Computed values

1. bare Rh(111), surface Rh atom (bonded to 9 Rh, and to Si of the adsorbate; level with the adsorbate-free surface's top heavy atom; one of 2 alike) beside reacted SiBr4 (split into BrSi (on Rh) and 3 × Br (on Rh)), coverage 1.01 per nm²: r²SCAN+rVV10 (remark: other products may be lower) smallest bonded Rh–Rh distance 2.62 Å, longest Rh–Rh bond length 2.82 Å, Rh–Si(ads) bond length 2.24 Å